Simulation summary

CCC* → C2* + C* step on the Al-terminated (001) facet of θ-CuAl2 by RPBE//rev-vdW-DF2 (remark: the surface itself rearranges; a much lower path may exist) => activation barrier from the adsorbed reactant 1.42 eV
zinc-blende GaAs [F-43m], Pt on Ga's site, net spin 1 μB at charge 0 and 0 μB at charge -1 by DD-r2SCAN (remark: the spin is unsure) => transition level above valence band (0/-1) 0.75 eV, transition level below conduction band (0/-1) 0.60 eV